| Compound | Symmetry | Method | Bandwidth of hyperbolic dispersion [eV] | Average imaginary part of the interband relative permittivity (800–2500 nm) |
|---|---|---|---|---|
| Zr2Pt4Al3 | Cmce | DFT-r2SCAN | 0.00 | 36 |
| Sc6AsSe2S3 | C2/m | DFT-r2SCAN | 0.00 | 20 |
| Ni3CuGe | Cmcm | DFT-r2SCAN | 0.00 | 35 |
| CaPb | P4/mmm | DFT-r2SCAN | 0.06 | 16 |
| Y4CuSn8 | Pmm2 | DFT-r2SCAN | 0.00 | 39 |
| Sr2MgAg4Sn3 | P-4m2 | DFT-r2SCAN | 0.00 | 28 |
| Ca2MgPt3Al4 | P-4m2 | DFT-r2SCAN | 0.00 | 42 |
| SrCu2Al9 | I41/amd | DFT-r2SCAN | 0.00 | 93 |